DFT results

The reaction Ru(tmm)(CO)3 → Ru(tmm)(CO)2* + CO* (Ru(tmm)(CO)3 = tricarbonyl(trimethylenemethane)ruthenium) at a full inhibitor layer of butylphosphonic acid (bound by BuPO3H2 → PC4H10O3* + ½ H2; 5.9 per nm²) on bare Mo(110) (1.54 nm² cell, gas at 10 Pa) was studied in transition-state theory on rev-vdW-DF2//r2SCAN+rVV10 (remark: not checked against measurements; a surface atom is drawn up, over an unknown barrier; from a constrained structure, not a true saddle; its electronic state is in doubt; the final products' energy is unknown; the inhibitors move aside, over an unknown barrier; with estimated vibrations), where its log10 of the site-normalized net reaction rate in s⁻¹ at 150 °C, with competing channels neglected equals -123.3, its log10 of the site-normalized net reaction rate in s⁻¹ at 250 °C, with competing channels neglected equals -100.3 and its log10 of the site-normalized net reaction rate in s⁻¹ at 350 °C, with competing channels neglected equals -84.6.
The reaction [C2H3O2]* + Ru(tmm)(CO)3 → [C2H3O2]Ru(tmm)(CO)2* + CO (Ru(tmm)(CO)3 = tricarbonyl(trimethylenemethane)ruthenium) at a full inhibitor layer of acetic acid (bound by AcOH + OH* → C2H3O2* + H2O; 3.9 per nm²), less one molecule per cell, on a-Ta2O5 with a surface OH coverage of 4.7 per nm² (1.27 nm² cell, gas at 10 Pa) was studied in transition-state theory on ωB97M-V//r2SCAN+rVV10 (remark: not checked against measurements; from a constrained structure, not a true saddle; one patch of a glass that a learned potential made; the slab has a lower form; with estimated vibrations), where its log10 of the site-normalized net reaction rate in s⁻¹ at 150 °C, with competing channels neglected equals -9.5, its log10 of the site-normalized net reaction rate in s⁻¹ at 250 °C, with competing channels neglected equals -7.7 and its log10 of the site-normalized net reaction rate in s⁻¹ at 350 °C, with competing channels neglected equals -6.6.